Task: estimate the r2SCAN result for Ba$_{2}$N$_{2}$H [C2/c] (+2% (001) biaxial strain).
Answer: softest optical mode frequency at q = 0 (negative if unstable) 56.71 1/cm

Q: What does r2SCAN give for K2NiF4-type Rb$_{2}$MgF$_{4}$?
A: The softest optical mode frequency at q = 0 (negative if unstable) is 84.68 1/cm, the lattice thermal conductivity at room temperature, averaged over x, y and z is 3.474 W/m·K, the basal-plane (⊥ c) lattice thermal conductivity at room temperature is 4.107 W/m·K, the c-axis phonon thermal conductivity κ$_{ph}$ at room temperature is 2.208 W/m·K and the directionally averaged lattice thermal conductivity at room temperature without isotope scattering is 3.494 W/m·K.

Task: estimate the PET-OMat-S (machine-learned potential) result for HgP$_{2}$ [Pna2$_{1}$].
Answer: softest optical mode frequency at q = 0 (negative if unstable) 35.54 1/cm

Q: What does HISS+SOC give for Mg$_{2}$PbZnSe$_{4}$ [I-42m]?
A: The softest optical mode frequency at q = 0 (negative if unstable) is 54.70 1/cm.